First-principles data

4H-silicon carbide, Ag on the Si site (AgSi), on the 2b site with 4 C neighbours at a mean 1.89 Å by r2SCAN meta-GGA => Q_Bader(Ag), q = 0 0.44 e, Q_Bader(Ag), q = -1 0.40 e, Q_Bader(Ag), q = -2 0.33 e, Q_Bader(Ag), q = -3 0.24 e
2H-tungsten disulfide (P6₃/mmc, #194), Ag on the W site (AgW) by r2SCAN+rVV10 (remark: this charge state isn't settled) => Q_Bader(Ag), q = +1 0.45 e, Q_Bader(Ag), q = 0 0.49 e, Q_Bader(Ag), q = -1 0.42 e
silicon, substitutional Ag impurity (AgSi) by r2SCAN meta-GGA (remark: this charge state isn't settled; may be far off, from a poor partition) => Q_Bader(Ag), q = -1 -0.60 e
InAl7N8 (Cm), Ag on In's site, an ordered alloy by r2SCAN meta-GGA => Q_Bader(Ag), q = +1 0.73 e, Q_Bader(Ag), q = 0 0.64 e, Q_Bader(Ag), q = -2 0.30 e